{"compound": "1T-GeI₂", "method": "MPB, on r2SCAN with the gap of HSE06", "minimum center-to-center spacing of two waveguides at a wavelength of 1310 nm [nm]": 1067}
{"compound": "rhombohedral thallium lanthanum selenide (TlLaSe₂)", "space_group": "R-3m", "method": "MPB, on r2SCAN+rVV10 with the gap of HSE06", "minimum center-to-center spacing of two waveguides at a wavelength of 1310 nm [nm]": 1210}